First-principles data

In3NPAs (P3m1) by PET-MAD-S 1.6 (machine-learned potential) => lowest optical phonon at the zone centre (negative if imaginary) 42.05 cm⁻¹
tetragonal Mg2CdSbCl3 (#123) by PET-OMAD-S (machine-learned potential) => lowest optical phonon at the zone centre (negative if imaginary) -120.0 cm⁻¹
hexagonal ordered InGa0.5Al0.5O3 (#187) by DFT-PBE => lowest optical phonon at the zone centre (negative if imaginary) 85.35 cm⁻¹, mean electronic relative permittivity 4.286
trigonal BeZnS2 (#156) by DFT-PBEsol => lowest optical phonon at the zone centre (negative if imaginary) 107.4 cm⁻¹, mean electronic relative permittivity 5.693, long-wavelength refractive index (mean over directions) 2.386
orthorhombic ordered Ge0.5Si0.5O2 (#65), lattice fixed to that of SnSiO4 by DFT-PBE => lowest optical phonon at the zone centre (negative if imaginary) 125.7 cm⁻¹
wurtzite aluminium arsenide (#186) by PBE+D3 => lowest optical phonon at the zone centre (negative if imaginary) 68.50 cm⁻¹
zinc-blende indium mononitride, under uniaxial strain of +2% in the [111] direction, other dimensions fixed by PET-OMat-S (machine-learned potential) => lowest optical phonon at the zone centre (negative if imaginary) 415.7 cm⁻¹